| compound | symmetry | case | functional | result |
|---|---|---|---|---|
| rhombohedral CdAl₂SnO₆ | R3 | Al_{Sn}⁰, calculated in a cell of 40 atoms | DFT-HSE06 | calculated widest gap near the Fermi level 3.811 eV; calculated gap between filled and empty levels 0.000 eV; net spin moment of the cell 1 μB; largest spin moment on one atom 0.107 μB |
| monoclinic CaPdIn₄ | P2₁/m | - | r²SCAN+SOC | density of states within about 0.4 eV of the Fermi level 0.337 states/eV per atom |
| YSc2O4 | Cmcm | N substituting for O (next to 2 Sc and 2 Y), 1 in 24 | DFT-HSE06 | density of states within about 0.4 eV of the Fermi level 0.102 states/eV per atom |
| monoclinic PbCd₃S₄ | Cm | - | N12 | bulk modulus 34 GPa |